DFT results

Task: estimate the r²SCAN+rVV10 result for Ag (111) bonded to BaWO4 (101).
Answer: interface distance d_int 2.64 Å

Q: What does r²SCAN+rVV10 give for Pt (001) bonded to Sr-terminated SrZrO3 (101)?
A: The interface distance d_int is 2.39 Å.

Q: What does r²SCAN+rVV10 give for Ni (111) bonded to Sr-terminated SrHfO3 (010)?
A: The interface distance d_int is 2.37 Å.

Q: What does r²SCAN+rVV10 give for Bi (0001) bonded to anatase-type TiO2 (001)?
A: The interface distance d_int is 2.57 Å.

Task: estimate the r²SCAN+rVV10 result for Rh (111) bonded to LaOBr (001).
Answer: interface distance d_int 2.59 Å

Q: What does r²SCAN+rVV10 give for In(101) on ZrSiO4(101) (zircon structure)?
A: The interface distance d_int is 2.45 Å.

Task: estimate the r²SCAN+rVV10 result for Co (0001) bonded to Sr-terminated SrHfO3 (010).
Answer: interface distance d_int 2.49 Å

Task: estimate the r²SCAN+rVV10 result for Ni(001) on TiO2(101) (rutile structure).
Answer: interface distance d_int 1.55 Å